Calculated properties

Q: What does PBEsol give for Co3PtAl4 (Im-3m)?
A: The mixing enthalpy with respect to Pm3̄m CoAl and Pm3̄m PtAl is 35.28 meV per atom, the Poisson's ratio from the Hill-averaged bulk and shear moduli is 0.315, the aggregate compressional wave velocity VP is 6.031 km s⁻¹, the polycrystalline transverse sound velocity is 3.136 km s⁻¹ and the θD from the mean sound velocity is 454.5 K.

Q: What does r2SCAN give for a (001)-oriented surface of Y₃Co intermetallic (Pnma, #62) (12.3 Å thick)?
A: The mean nearest-neighbor separation is 2.618 Å, the separation of the film's two opposite outermost atomic planes is 10.74 Å and the shortest interatomic distance is 2.481 Å.

Task: estimate the r2SCAN+SOC result for yttrium incorporated on the hafnium sublattice (3-fold site) in Hf₄BiAsP₂ (P6̄m2, #187) (substitution level 1/16) (remark: doubtful: it includes the strain energy of another functional's geometry).
Answer: substitutional energy -0.66 eV

Q: What does PBEsol+SOC give for rhenium incorporated on the lithium sublattice in Li₂O (lithium oxide) (Fm3̄m, #225) (doped with 2.5% rhenium) (remark: doubtful: the moment doesn't fit the electron count, so bands are partly filled on this k-mesh)?
A: The total spin magnetic moment of the cell is 1.615 μ_B, the largest atomic spin magnetic moment is 1.229 μ_B and the maximum absolute local orbital moment is 0.059 μ_B.

Q: What does EAM (force field) give for PtPdNi₂ intermetallic (R3̄m, #166)?
A: The Voigt–Reuss–Hill shear modulus is 55.98 GPa, the Hill Young's modulus EH is 152.0 GPa, the c11 is 270.4 GPa, the c12 is 143.9 GPa, the c13 is 122.4 GPa and the c33 is 282.9 GPa.

Task: estimate the HSE06 result for the (100) surface of CaIrGa3 (I4mm) (6.3 Å film) (remark: doubtful: it includes the strain energy of another functional's geometry).
Answer: E_surf 1.04 J m⁻²

Q: What does BEEF-vdW give for neutral antisite tantalum on the tungsten sublattice in Ta₃W₂N₅ (tantalum tungsten nitride) (P6̄m2, #187) (40-atom supercell, referenced to the pure elements) (remark: doubtful: it includes the strain energy of another functional's geometry)?
A: The defect formation enthalpy ΔHf is -2.46 eV.

Task: estimate the HSE06 result for Ba₃FeO₄ (barium iron oxide) (R3̄c, #167).
Answer: theoretical maximum bandgap in the neighbourhood of the Fermi energy 3.195 eV, theoretical energy of the lowest unoccupied state relative to the highest occupied state 3.195 eV and largest atomic spin magnetic moment 3.339 μ_B

Task: estimate the r2SCAN result for a neutral niobium vacancy defect (site 2 of 3) in Ta₂Nb₃C₂N₃ (P3m1, #156) (40-atom supercell, referenced to the pure elements).
Answer: defect formation enthalpy ΔHf 3.99 eV

Task: estimate the HISS result for a (101̄1)-oriented surface of ScCr₆Ge₆ (scandium chromium germanide) (P6/mmm, #191) (11.5 Å thick).
Answer: theoretical band gap 0.00 eV

Q: What does r2SCAN give for a neutral germanium vacancy defect (site 2 of 4) in La₂RhPdGe₄ (lanthanum rhodium palladium germanide) (Pm, #6) (32 atoms/cell)?
A: The DOS within ~0.4 eV of EF is 0.474 states/eV per atom.

Q: What does MACE-MPA-0 (machine-learned potential) give for a neutral arsenic vacancy defect in ordered HfAs₀.₅P₀.₅ (R3m, #160) (52-atom supercell, referenced to the pure elements)?
A: The defect formation enthalpy ΔHf is 3.25 eV.

Task: estimate the HSE06 result for calcium incorporated on the platinum sublattice (site 3 of 3) in tetragonal Pt₃Al (P4/mbm, #127) (substitution level 1/24) (remark: doubtful: a label or description may not fit the structure that was computed).
Answer: DOS within ~0.4 eV of EF 0.364 states/eV per atom

Task: estimate the PBEsol result for neutral neon at an interstitial site in Zr₃TiIn₃Se₈ (zirconium titanium indium selenide) (R3̄m, #166) (30 atoms/cell).
Answer: DOS within ~0.4 eV of EF 0.514 states/eV per atom

Q: What does PBEsol give for a CuSO₄(101) slab (P4̄2c, #112) (7.9 Å thick) (remark: doubtful: the run may have ended in a false, metastable or unconverged electronic or spin state)?
A: The work function Φ is 7.05 eV.

Task: estimate the GFN1-xTB (tight binding) result for WMo₂SnS₈ (tungsten molybdenum tin sulfide) (P3m1, #156) (remark: doubtful: it relaxed to a cell whose proportions differ from the given one's by over 8%).
Answer: DOS within ~0.4 eV of EF 0.040 states/eV per atom